Computed values

harmonic transition-state theory on r2SCAN+rVV10//rev-vdW-DF2 gives SiH3Cl(a) → SiH3(a) + Cl(a) on Si-terminated CoSi2(111) predosed to a coverage of 5.4 Co atoms/nm² (1.12 nm² cell) (remark: the same calculation in rev-vdW-DF2 missed its lab check on clean surfaces' barriers; may include the slab's own magnetism; the barrier may be too low, as DFT didn't follow the whole path) a log10 of the reverse rate constant in s⁻¹ at 300 °C, per site at unit coverages of 3.6.
harmonic transition-state theory on RPBE//rev-vdW-DF2 gives HCOOH* → HCOO* + H* on Ir(111) at an hfac precoverage of 1.9 nm⁻² (1.61 nm² cell, hfac: hexafluoroacetylacetonate) a log10 of the reverse rate constant in s⁻¹ at 300 °C, per site at unit coverages of 7.4.
harmonic transition-state theory on r2SCAN+rVV10//rev-vdW-DF2 gives the reaction Si3H8* + I* → SiH3SiH2SiH2* + HI* on Sc/Si-terminated ScSi(010) (axes c < a < b) (remark: the same calculation in rev-vdW-DF2 missed its lab check on barriers; an adsorbate has partly split; the path's real top is probably higher; only an estimate, as no saddle converged) a log10 of the reverse rate constant in s⁻¹ at 300 °C, per site at unit coverages of 8.4.
harmonic transition-state theory on r2SCAN+rVV10//rev-vdW-DF2 predicts that the reaction CHC* → CH* + C* on Si-terminated HfSi(210) (axes b < c < a) (remark: the same calculation in rev-vdW-DF2 missed its lab check on barriers; the surface itself rearranges) has a log10 of the reverse rate constant in s⁻¹ at 300 °C, per site at unit coverages of 0.6.
harmonic transition-state theory on RPBE//rev-vdW-DF2 predicts that scission of surface-bound Mo(PF3)6 into surface-bound Mo(PF3)5 and PF3 on Mo(110) predosed with O to 6.8 atoms/nm² (1.75 nm² cell) (remark: a bond is so stretched that an adsorbate may be little more than its pieces) has a log10 of the reverse rate constant in s⁻¹ at 300 °C, per site at unit coverages of 13.1.
harmonic transition-state theory on RPBE//rev-vdW-DF2 predicts that the decomposition of surface-bound CH3CH2I to surface-bound CH3CHI and H on Rh(111) with 9.9 coadsorbed F atoms per nm² (1.01 nm² cell) (remark: an adsorbed state may be short-lived) has a log10 of the reverse rate constant in s⁻¹ at 300 °C, per site at unit coverages of 9.5.
harmonic transition-state theory on rev-vdW-DF2 predicts that Co(CH2CHCH2)(CO)3(ads) → Co(CH2CHCH)(CO)3(ads) + H(ads) on the Co(0001) surface (remark: this method missed its lab check on barriers; it probably has a faster way to split) has a log10 of the reverse rate constant in s⁻¹ at 300 °C, per site at unit coverages of 5.2 and a log10 of the reactive uptake coefficient per gas-surface collision at T = 300 °C of 0.0.
harmonic transition-state theory on rev-vdW-DF2 predicts that the reaction H2* → 2 H* on Al-terminated Al3Ti(110) precovered with 11.4 Cl per nm² (1.4 nm² cell) (remark: this method missed its lab check on clean surfaces' barriers; the surface itself rearranges; the layer rearranges into a lower form than its reference; an adsorbed state may be short-lived; the layer has a lower arrangement that the search missed; the barrier may be far too high, as the path may not begin at the reactant's lowest pose; may include a further rebuilding of the surface; a lower path may have been missed; DFT didn't follow the whole path) has a log10 of the reverse rate constant in s⁻¹ at 300 °C, per site at unit coverages of 3.9.
harmonic transition-state theory on rev-vdW-DF2 gives SiH2Cl2* → SiHCl2* + H*, Co/Si-terminated CoSi(100), 2.6 acac nm⁻² precoverage (1.56 nm² cell, acac: acetylacetonate) (remark: this method missed its lab check on clean surfaces' barriers) a log10 of the reverse rate constant in s⁻¹ at 300 °C, per site at unit coverages of 4.6.
harmonic transition-state theory on r2SCAN+rVV10//rev-vdW-DF2 gives the reaction TiO(CH3CH(CH3)O)3* → Ti(CH3CH(CH3)O)3* + O* on N/Ti-terminated TiN(100) (remark: the same calculation in rev-vdW-DF2 missed its lab check on barriers; a lower minimum than the products' lies just after the saddle) a log10 of the reverse rate constant in s⁻¹ at 300 °C, per site at unit coverages of 6.8.
harmonic transition-state theory on rev-vdW-DF2 predicts that the transfer of one hydrogen atom from C2H2* to the surface, leaving CHC*, on Al/Rh-terminated RhAl(110) at an initial coverage of 15.8 Al* per nm² (1.01 nm² cell) (remark: this method missed its lab check on clean surfaces' barriers; the surface itself rearranges; an adsorbed state may be short-lived) has a log10 of the reverse rate constant in s⁻¹ at 300 °C, per site at unit coverages of 5.1.
harmonic transition-state theory on r2SCAN+rVV10//rev-vdW-DF2 predicts that the reaction CH2* → CH* + H* on Si-terminated TaSi2(10-12) precovered with 15.7 Si per nm² (1.53 nm² cell) (remark: the same calculation in rev-vdW-DF2 missed its lab check on clean surfaces' barriers; the surface itself rearranges; the layer rearranges into a higher form than its reference, and a lower one may exist; an adsorbed state may be short-lived; the layer has a lower arrangement that the search missed; the barrier may be too high, as the path starts above the reactants' lowest state; the layer is metastable; only an estimate, as no saddle converged) has a log10 of the reverse rate constant in s⁻¹ at 300 °C, per site at unit coverages of -0.6.
harmonic transition-state theory on optB88-vdW//rev-vdW-DF2 gives loss of one O atom from adsorbed MoOCl3 to the surface, forming MoCl3* and O*, on Si-terminated Mo5Si3(110) (remark: the same calculation in rev-vdW-DF2 missed its lab check on barriers; the barrier may be far too high, as the path may not begin at the reactant's lowest pose) a log10 of the reverse rate constant in s⁻¹ at 300 °C, per site at unit coverages of -3.7 and a log10 of the reactive uptake coefficient per gas-surface collision at T = 300 °C of 0.0.
harmonic transition-state theory on r2SCAN+rVV10//rev-vdW-DF2 predicts that the reaction CH4* → CH3* + H* on Si-terminated Mo3Si(110) precovered with 7.4 CH3 per nm² (1.35 nm² cell) (remark: the same calculation in rev-vdW-DF2 missed its lab check on clean surfaces' barriers; the layer rearranges into a lower form than its reference; the layer has a lower arrangement that the search missed; the barrier may be too high, as the path starts above the reactants' lowest state; the layer rearranges into a higher form than its reference, and a lower one may exist) has a log10 of the reverse rate constant in s⁻¹ at 300 °C, per site at unit coverages of 9.2.
harmonic transition-state theory on rev-vdW-DF2 gives adsorbed SiH3CH3 splitting into adsorbed CH3 and SiH3 on Ni/Si-terminated NiSi(111) predosed with 0.6 iPr-dad per nm² (1.54 nm² cell, iPr-dad: 1,4-diisopropyl-1,4-diazabutadiene) (remark: this method missed its lab check on clean surfaces' barriers; a lower path, on which other bonds change too, may exist) a log10 of the reverse rate constant in s⁻¹ at 300 °C, per site at unit coverages of -13.1 and a log10 of the reactive sticking probability at 300 °C, assuming no blocking by the layer of -14.9.
harmonic transition-state theory on r2SCAN+rVV10//rev-vdW-DF2 gives the reaction Si3H8* → SiH3SiH2* + SiH3* on Si-terminated tetragonal MoSi2(112) precovered with 6.5 Br per nm² (1.24 nm² cell) (remark: the same calculation in rev-vdW-DF2 missed its lab check on clean surfaces' barriers; the surface itself rearranges; the layer rearranges into a higher form than its reference, and a lower one may exist; the layer has a lower arrangement that the search missed; the barrier may be too high, as the path starts above the reactants' lowest state) a log10 of the reverse rate constant in s⁻¹ at 300 °C, per site at unit coverages of -3.4.
harmonic transition-state theory on rev-vdW-DF2 predicts that the reaction Si3H8* → SiH3SiH2SiH2* + H* on Si-terminated MnP-type RhSi(011) (axes b < a < c) precovered with 4.4 PF3 per nm² (1.58 nm² cell) (remark: this method missed its lab check on clean surfaces' barriers; the saddle has no imaginary mode on a rigid slab) has a log10 of the reverse rate constant in s⁻¹ at 300 °C, per site at unit coverages of 8.5.
harmonic transition-state theory on r2SCAN+rVV10//rev-vdW-DF2 predicts that the reaction Cu(CH3N(CH2)CH2CH(CH3)O)(dmap)* → Cu(dmap)* + CH3N(CH2)CH2CH(CH3)O* on Al/Cu-terminated θ-CuAl2(101) (dmap: 1-dimethylamino-2-propoxide) (remark: the same calculation in rev-vdW-DF2 missed its lab check on barriers; the surface itself rearranges; no saddle was found on the path) has a log10 of the reverse rate constant in s⁻¹ at 300 °C, per site at unit coverages of 2.4.
harmonic transition-state theory on optB88-vdW//rev-vdW-DF2 gives the surface reaction Si3H8_ad → SiH3SiH2SiH2_ad + H_ad on Si-terminated WSi2(112) (tetragonal phase) in the presence of 18.5 coadsorbed W per nm² (1.24 nm² cell) (remark: the same calculation in rev-vdW-DF2 missed its lab check on clean surfaces' barriers; an adsorbate has partly split; an adsorbed state may be short-lived; the layer is metastable; no saddle, as the path falls straight to the products; may be too fast, as any rise to the separated fragments isn't counted; a reactant or product has no intact minimum; further bonds break past the saddle) a log10 of the reverse rate constant in s⁻¹ at 300 °C, per site at unit coverages of 10.9.
harmonic transition-state theory on RPBE//rev-vdW-DF2 predicts that loss of one F atom from adsorbed PF3 to the surface, forming PF2* and F*, on Al-terminated Ni2Al3(10-11) (remark: no saddle, as the path falls straight to the products; further bonds break past the saddle) has a log10 of the reverse rate constant in s⁻¹ at 300 °C, per site at unit coverages of 4.8 and a log10 of the reactive uptake coefficient per gas-surface collision at T = 300 °C of 0.0.
harmonic transition-state theory on r2SCAN+rVV10//rev-vdW-DF2 gives the reaction Al(EtCp)(CH3)* → Al(CH3)* + (EtCp)* on Al/Ru-terminated RuAl(110) (remark: the same calculation in rev-vdW-DF2 missed its lab check on barriers; the slab's lower magnetic state isn't used) a log10 of the reverse rate constant in s⁻¹ at 300 °C, per site at unit coverages of 6.8.
harmonic transition-state theory on rev-vdW-DF2 predicts that the reaction Ru(PhEt)(chd)* → Ru(cyclo[CH2CHCHCHCHCH])(PhEt)* + H* on Ru(0001) (PhEt: ethylbenzene, chd: 1,3-cyclohexadiene) (remark: this method missed its lab check on barriers; an adsorbate's ring lies on the surface, and has nearly left its metal) has a log10 of the reverse rate constant in s⁻¹ at 300 °C, per site at unit coverages of -16.9.
harmonic transition-state theory on rev-vdW-DF2 gives the reaction Ni(EtCp)2* → Ni(cyclo[C(CHCH3)CHCHCHCH])(EtCp)* + H* on Al-terminated NiAl(100) (remark: this method missed its lab check on barriers; a bond is so stretched that an adsorbate may be little more than its pieces) a log10 of the reverse rate constant in s⁻¹ at 300 °C, per site at unit coverages of -21.4.
harmonic transition-state theory on RPBE//rev-vdW-DF2 gives the reaction Hf(CH3)2(NH3)Cp2* → Hf(CH3)2Cp2* + NH3* on Hf/N-terminated HfN(100) (remark: an adsorbed state has a lower form, perhaps behind a barrier; no saddle was found on the path) a log10 of the reverse rate constant in s⁻¹ at 300 °C, per site at unit coverages of 5.7.
harmonic transition-state theory on RPBE//rev-vdW-DF2 gives Al(CH3CH(CH2)CH3)3I(a) → Al(CH3CH(CH2)CH3)3(a) + I(a) on Al/Cu-terminated η2-CuAl(001) in the b < c < a setting (remark: a pose with a barely broken bond is lower) a log10 of the reverse rate constant in s⁻¹ at 300 °C, per site at unit coverages of 9.4.
harmonic transition-state theory on RPBE//rev-vdW-DF2 gives the elementary step *WF6 + *SiH3 → *WF5 + *SiH3F on the W(110) surface (remark: DFT didn't follow the whole path) a log10 of the reverse rate constant in s⁻¹ at 300 °C, per site at unit coverages of -3.7.
harmonic transition-state theory on rev-vdW-DF2 gives the reaction OH* → H* + O* on Si/Ti-terminated Ti5Si3(0001) (remark: this method missed its lab check on barriers; the program warned about an electronic state; an adsorbed atom has sunk below the surface) a log10 of the reverse rate constant in s⁻¹ at 300 °C, per site at unit coverages of -12.5.
harmonic transition-state theory on r2SCAN+rVV10//rev-vdW-DF2 predicts that the reaction AlH(CH3)2* → AlH(CH3)* + CH3* on Al/Ir-terminated IrAl(110) precovered with 2.9 CH2CHCH2 per nm² (1.02 nm² cell) (remark: the same calculation in rev-vdW-DF2 missed its lab check on clean surfaces' barriers; a bond is so stretched that an adsorbate may be little more than its pieces; the barrier may be far too high, as the path may not begin at the reactant's lowest pose) has a log10 of the reverse rate constant in s⁻¹ at 300 °C, per site at unit coverages of -2.0.
harmonic transition-state theory on optB88-vdW//rev-vdW-DF2 predicts that the reaction HBr* → Br* + H* on Si/Ti-terminated C54-TiSi2(131) (axes a < b < c) (remark: the same calculation in rev-vdW-DF2 missed its lab check on barriers; probably too high; no saddle, as the path falls straight to the products) has a log10 of the reverse rate constant in s⁻¹ at 300 °C, per site at unit coverages of -1.2 and a log10 of the reactive uptake coefficient per gas-surface collision at T = 300 °C of 0.0.
harmonic transition-state theory on r2SCAN+rVV10//rev-vdW-DF2 predicts that the reaction SiH3Cl* → SiH3* + Cl* on Ru/Si-terminated CsCl-type RuSi(110) with 16.5 Ru per nm² preadsorbed (0.97 nm² cell) (remark: the same calculation in rev-vdW-DF2 missed its lab check on clean surfaces' barriers; the surface itself rearranges; the program warned about an electronic state; may include the slab's own magnetism; only an estimate, as no saddle converged; may be too fast, as any rise to the separated fragments isn't counted; a reactant or product has no intact minimum) has a log10 of the reverse rate constant in s⁻¹ at 300 °C, per site at unit coverages of -19.6.
harmonic transition-state theory on RPBE//rev-vdW-DF2 gives the reaction HI* → H* + I* on Ni-terminated δ-Ni2Si(100) (axes b < a < c) precovered with 6.7 I per nm² (1.05 nm² cell) (remark: the barrier may be too high, as the path starts above the reactants' lowest state; the saddle is mainly another motion than the bond's breaking) a log10 of the reverse rate constant in s⁻¹ at 300 °C, per site at unit coverages of 6.3.